First-principles data

harmonic transition-state theory on rev-vdW-DF2 gives the reaction Me-amd* → CH3NC(CH3)NCH2* + H* on Ni-terminated δ-Ni2Si(100) (axes b < a < c) (Me-amd: N,N'-dimethylacetamidinate) (remark: this method missed its lab check on barriers) a log10(k_f/s⁻¹) at 200 °C of 5.5, a log10(k_f/s⁻¹) at 300 °C of 6.8, a log10(k_f/s⁻¹) at 400 °C of 7.8 and a log10 of the reverse rate constant in s⁻¹ at 300 °C, per site at unit coverages of 7.1.
r2SCAN meta-GGA predicts that an interstitial O2 molecule in amorphous In-Ga oxide (In:Ga = 1:1) (at a site beside a void where it rests at charge 0 as a triplet O2 molecule, with O bonded to no metal, and O bonded to no metal) (remark: a learned potential made the glass; not checked against measurements, and a related check on crystals missed; one site in one model) has an E_CBM - E(0/−) of 0.11 eV.
HISS gives a near-interface Si dangling bond backed by three Si, Si2N2O on Si(001) (1.0 Å into the Si from interface 2, total charge -1, reaction: Si-H + H in a bond of the channel → bare Si + H2) (remark: one path at one site in one model; the bonds that change differ from those named; the same calculation in HSE06 missed its lab check) a forward reaction barrier of 2.20 eV.
rev-vdW-DF2//r2SCAN+rVV10 gives atomic H adsorbed on fluorinated monoclinic ZrO2(001), with 7.5 bridging F per nm² (areal density of adsorbates: 0.93 nm⁻²) (remark: not checked against measurements) an energy of adsorption, negative when adsorption is favorable of -1.27 eV and an E_ads (vs. ½ H2) of 1.16 eV.
LAK + Boltzmann transport with a constant mean free path predicts that BaMg4Si3 (space group P4/mmm, tetragonal) (cell and coordinates from the r²SCAN meta-GGA) (remark: not checked against measurements; its Fermi surface is small, so slight doping could change this greatly) has a three-axis-averaged transverse orbital Δρ/ρ(0) at Bℓ = 100 T nm (ℓ the mean free path) of 3.4 %, a three-axis-averaged transverse orbital Δρ/ρ(0) at Bℓ = 1000 T nm (ℓ the mean free path) of 110 %, a three-axis-averaged longitudinal orbital magnetoresistance at Bλ = 100 T·nm of 0.28 % and a three-axis-averaged longitudinal orbital magnetoresistance at Bλ = 1000 T·nm of 1.9 %.
r2SCAN+rVV10 predicts that the reaction PH3(g) + Cl* → PH2* + HCl(g) (exchange with a surface group; the two bonds swap partners) at a surface Si atom on Cl-covered Si(110) (1.25 nm² cell) (remark: includes the strain of a crowded layer) has a ΔZPE‡ (transition state minus adsorbed state) of 0.00 eV, a ZPE contribution to the saddle-point energy relative to the separated reactants of 0.02 eV, a ZPE correction to the adsorption energy of the unreacted adsorbed state of 0.03 eV and a ΔZPE of reaction (separated reactants → separated products) of -0.01 eV.
r2SCAN meta-GGA gives a Ga atom (bonded to 4 O; 3.77 Å from the defect) at interstitial H (charge -1; as H on metal; nearest metals Zn at 1.6 Å, Zn at 1.7 Å, Zn at 2.4 Å, Zn at 2.8 Å and Ga at 3.5 Å) in amorphous gallium-zinc oxide (2:1 Ga:Zn) (remark: such values missed their lab check; a learned potential made the glass; usually not the lowest form at this charge; includes a lasting rearrangement of the glass) a ⁷¹Ga quadrupolar coupling constant C_Q of 22.2 MHz and an EFG asymmetry parameter η of 0.47.
LAK with a full core hole on r2SCAN geometries predicts that an O atom (neighbours Ga at 1.88 Å (which has 4 O), Ga at 1.89 Å (3 O), Ga at 1.92 Å (4 O); 3.01 Å from the defect) at an O vacancy (charge 0; the missing O was bonded to 1 In and 2 Ga; nearest metals Ga at 1.7 Å, In at 1.9 Å, Ga at 2.4 Å, In at 3.3 Å and Ga at 3.4 Å) in a-InGaZnO4 obtained at a quenching rate of 3 K ps⁻¹ (1 eV broadening, energies calibrated against the measured ZnO peak) (remark: not checked against measurements; a learned potential made the glass) has a σ_peak (O K-edge absorption, 1st of 3 peaks) of 1.06 Mb, a cross section at the 2nd of 3 maxima in the O K-edge NEXAFS of 0.92 Mb and a photoabsorption cross-section σ at the 3rd of 3 O K-edge peaks of 0.93 Mb.
r2SCAN meta-GGA predicts that interstitial H at the metastable form of the coincidence interface of RuAl(110) with O-terminated α-quartz SiO2(0001) (one solute per 1.26 nm² of interface, lattice-matched at 10:6 surface cells with a 0° twist, mismatch strain of 1.1% and -1% taken up by SiO2) (remark: this method missed its lab check; an idealized interface, with no sites tried inside the SiO2; the partner has distorted; the clean interface may be only metastable; may not be fully relaxed; the host has moments that may be an artifact; the interface was relaxed in a higher electronic state; the conductor would break within itself first; the fracture surfaces are metastable; the bare oxygen-rich face may have a lower form) has a Rice-Wang change in cleavage work per impurity atom (negative when embrittling), impurity left on the RuAl side of the cleaved interface of 0.14 eV and an areal change in work of separation caused by the solute (negative if embrittling), solute on the RuAl fracture surface of 0.02 J m⁻².
r2SCAN+rVV10 predicts that an isolated Cu adatom at an Ta-alloyed A-type step edge on Cu(111) (Ta in alternate edge sites) (remark: the added element's arrangement is assumed) has an adsorption energy difference between the foot of the step and the terrace (step minus terrace, negative if the step is favored) of -0.946 eV.
ωB97M-V/SMD//B3LYP-D4 predicts that the bond-breaking attack of HF with H3O⁺ on the Si–Si bond of the Si model cluster Si(SiH3)2(OH)-SiH3 in water (associative reaction path, 1 M etchant as a preformed complex, 3 added explicit waters) (remark: this method missed its lab check) has a Gibbs free energy of the reactant complex relative to the separated reactants at 25 °C of 25.4 kJ mol⁻¹, a Gibbs activation energy ΔG‡ of TS1 measured from the separate reactants (3 H transfers with formation of the Si-F bond, 25 °C) of 81.8 kJ mol⁻¹, a Gibbs free energy of the intermediate (adduct) relative to the separated reactants at 25 °C of 81.7 kJ mol⁻¹ and a ΔG(TS2) vs. separated reactants (Si–Si cleavage, 2 H transfers, 25 °C) of 119.1 kJ mol⁻¹.
r2SCAN+rVV10 gives the band of the bend of NH bonded to three Al (the 4th highest in wavenumber of 4 such; one mode per cell) at the reacting site after the step N-H* + SiMe3(NMe2) → N-SiMe3* + HNMe2 on AlN(10-10) with NH2 and H coadsorbed one per site on all first-layer Al and N atoms respectively (lateral cell size 0.9 nm²) (remark: the product may have lower forms) a ν̃_harm of 896 cm⁻¹ and a harmonic frequency ω of the deuterated analog (D for H) of 723 cm⁻¹.
RPBE ΔSCF on r2SCAN+rVV10 geometries predicts that an F atom (bonded to C; one of 5 alike) of intact adsorbed hexafluoroacetylacetone (enol) on bare W(110) slab (adsorbed at an areal density of 0.88/nm²) (remark: not checked against measurements) has a core-level F 1s binding-energy shift (relative to F bonded to C in gaseous Hhfac, 1.34 Å from its heavy neighbour, after adding the adsorbate-free surface's work function) of -2.15 eV.
transition-state theory on rev-vdW-DF2//r2SCAN+rVV10 gives the reaction N-H* + BCl3 → N-BCl2* + HCl on amorphous Si2N2O functionalized with NH2 at 1.7/nm², OH at 3.4/nm² and NH at 3.4/nm² (at a gas pressure of 10 Pa, in a 1.18 nm² simulation cell) (remark: this method missed its lab check on sticking probabilities; includes a surface proton's move; its edge-sharing tetrahedra may be unusually reactive; one patch of a glass that a learned potential made; the slab has a lower form; with estimated vibrations) an Arrhenius activation energy at 250 °C, relative to the adsorbed state of 0.64 eV and a log10 k_fwd (k_fwd in s⁻¹, adsorbed reactant) at 250 °C of 7.1.
ωB97M-V//ωB97X-D3(BJ) predicts that gaseous Nb(vinyl)Cl3 (name: trichloro(vinyl)niobium) (remark: not checked against measurements) has an adiabatic electron affinity EA_ad of 2.31 eV.
HSE06 hybrid DFT gives the point defect K_{i} in α-quartz silicon dioxide (ground-state structure at each charge state q) (remark: depends on the cell's size; not checked against measurements) a ΔV_rel (q = +1, E_F = E_V) of 29.5 Å³, a defect relaxation volume in charge state +1 at E_F = E_CBM of 46.3 Å³, a gradient of formation energy against tensile biaxial strain, (001) plane, charge +1, p-type limit (E_F at VBM) of -130 meV/%, a lowest slope of formation energy vs. tensile strain among defect orientations, uniaxial stress along [100], charge +1, Fermi level at the valence band maximum of -77 meV/% and a max. dE_f/dε over orientations (uniaxial stress ∥ [100], tensile ε > 0, q = +1, E_F = E_VBM) of -32 meV/%.
ωB97M(2)//PBE0-D3(BJ) gives the gas-phase reaction GaF3 + NH3 → GaF2(NH2) + HF (remark: not checked against measurements) a ΔH_rxn at 298 K of 19.2 kJ mol⁻¹.
r2SCAN with HSE06 band edges predicts that P on O's site in MgO (space group Fm-3m) (in the growth that favours it most, with chemical potentials relative to the elements of -0.18 eV for P and -4.7 eV for O) (remark: an unsure finite-size correction; not checked against measurements) has a formation energy (charge +5, Fermi level at VBM) of -3.47 eV, a formation energy (charge +4, Fermi level at VBM) of -1.65 eV and a formation energy (charge +3, Fermi level at VBM) of -0.28 eV.
HSE06 hybrid DFT predicts that the point defect F_{O} in A-lanthanum(III) oxide (charge 0, spin 1/2, on the O site with 6 La at a mean 2.73 Å, about C3v symmetry, nucleus: La with 7 O at 2.35 to 2.73 Å, 3.88 Å from the atom with the most spin, mean of 3 alike) (remark: this charge is never the stable one; the defect's images may have set the spin's place) has a ∫(ρ↑ − ρ↓) dV over the atom's Voronoi cell of 0.001 electrons.
scalar-relativistic PBE0 predicts that a single gas-phase pair of neutral B and Sb atoms (CM-frame energies, classical scattering off the repulsive wall of the lowest electronic state found) (remark: not checked against measurements) has a transport cross section at 100 eV of 2.66 Å², a transport cross section at 300 eV of 1.49 Å², a transport cross section at 1000 eV of 0.694 Å² and a transport cross section at 3000 eV of 0.293 Å².
ωB97M-V without VV10//ωB97X-D3(BJ) gives gaseous SnMe2(SiH3) (name: dimethyl(silyl)tin) (remark: not checked against measurements) a static electronic polarizability (α_xx + α_yy + α_zz)/3 of 15.9 Å³.
r2SCAN meta-GGA gives C on O's site next to C on O's site in HfZrO4 (space group Pc) (polar orthorhombic phase, Hf and Zr in alternate (001) planes, charge +2, on the O site with 2 Hf at 2.04 to 2.13 Å and 1 Zr at 2.17 Å and the O site with 2 Hf at 2.04 to 2.14 Å and 1 Zr at 2.17 Å) (remark: such values missed their lab check, which had only other elements; the frozen core may make Hf's shifts 10 to 20% too large) a Hf 4f initial-state CLS (binding-energy scale, perfect-crystal reference) of one atom at a distance of 2.1 Å from the defect centre of 0.22 eV, a Hf 4f initial-state CLS (binding-energy scale, perfect-crystal reference) of one atom at a distance of 2.5 Å from the defect centre of 0.43 eV and a Hf 4f initial-state CLS (binding-energy scale, perfect-crystal reference) of one atom at a distance of 3.6 Å from the defect centre of 0.29 eV.
r2SCAN meta-GGA predicts that the point defect Li_{i} in zinc-blende GeSi (ordered host, defect in charge state +1) has a lithium–germanium distance for the 4 closest germanium neighbors of 2.49 angstrom, a stretching force constant between lithium and each of its 4 nearest germanium atoms of 2.5 eV/Å², a lithium–silicon distance for the 6 closest silicon neighbors of 2.80 angstrom and a stretching force constant between lithium and each of its 6 nearest silicon atoms of 0.9 eV/Å².
GGA-PBEsol gives charge-compensated Ba-doped HfO2, space group Pbcn (No. 60), 3.12% cation-site doping, 1.56% of O sites vacant (film constrained in plane to the (001) net of the polar phase, biaxially strained by +1%, own lowest-energy orientation, alloy modeled by one Hf31BaO63 SQS) (remark: not checked against measurements) a relative energy with respect to the ferroelectric Pca2_1 film of 97.0 meV per formula unit.
scalar-relativistic ωB97M-V gives an isolated pair of neutral Pd and Re atoms (lowest electronic state found, relative to the separate atoms) (remark: not checked against measurements; lacks spin-orbit coupling, which matters here) a V(r = 1.1 Å) of 149.6 eV, a V(r = 1.2 Å) of 92.06 eV, a V(r = 1.3 Å) of 56.74 eV, a V(r = 1.4 Å) of 35.01 eV, a V(r = 1.5 Å) of 21.71 eV and a V(r = 1.6 Å) of 13.65 eV.
transition-state theory on rev-vdW-DF2 with r2SCAN+rVV10's prefactor predicts that a single Cu adatom on monolayer 1T-HfS2 (remark: the same calculation in r2SCAN+rVV10 missed its lab check on barriers) has an adatom hop rate per path along the easy diffusion direction at 25 °C of 72000 s⁻¹, an adatom hop rate per path along the easy diffusion direction at 100 °C of 2.5e+06 s⁻¹, an adatom hop rate per path along the easy diffusion direction at 250 °C of 1.4e+08 s⁻¹ and an adatom hop rate per path along the easy diffusion direction at 400 °C of 1.3e+09 s⁻¹.
r2SCAN+rVV10//rev-vdW-DF2 predicts that the reaction Ta(NH2)Cl2* → TaCl2* + NH2* on N-terminated ε-TaN(10-11) (remark: the same calculation in rev-vdW-DF2 missed its lab check) has an E_a from the adsorbed reactant of 0.77 eV.
B2GP-PLYP-D3(BJ)//ωB97X-D3(BJ) gives the electron-induced heterolytic dissociation GeCl2(PH3) → GeCl2⁻ + PH3⁺ in the gas phase (remark: not checked against measurements) a thermochemical threshold at 0 K of 8.71 eV.
r2SCAN+rVV10 gives one Ar atom in hydrogenated amorphous silicon carbonitride (SiCN:H) with 39% H (modelled as Si36N22C28H54) (at one cell's lowest site, centred 2.36 Å from the nearest atom of the undisturbed glass, closest contact Ar to H 2.39 Å, at rest) (remark: the glass is a bond-switching model) a highest harmonic frequency from the guest-only partial Hessian of 100 cm⁻¹, a harmonic vibrational frequency of the guest's 2nd highest mode with the glass atoms frozen of 90 cm⁻¹ and a harmonic wavenumber ν̃ of the 3rd highest guest mode in a rigid glass matrix of 80 cm⁻¹.
PBE0-D3(BJ)//ωB97X-D3(BJ) gives the gas-phase dissociative electron attachment e⁻ + Al(CF3)3 → Al(CF3)2⁻ + CF3 (remark: not checked against measurements) a thermochemical threshold at 0 K of 0.53 eV.
rev-vdW-DF2 gives HCl on Co(0001)-(1×1)-H with H in fcc hollow sites (molecular adsorption, coverage 1.19 nm⁻²) (remark: not checked against measurements) an energy of adsorption, negative when adsorption is favorable of -0.15 eV.
r2SCAN meta-GGA predicts that the point defect F_{C} in 4H-silicon carbide (4H polytype, charge +1, Cs symmetry, atom: the defect's F, with 2 Si as neighbours) has an ω_E (stiffest axis, all other atoms clamped) of 386 cm⁻¹, a single-atom vibrational frequency along the axis of intermediate stiffness with all other atoms frozen of 334 cm⁻¹ and a ν̃_E (softest axis, all other atoms fixed) of 253 cm⁻¹.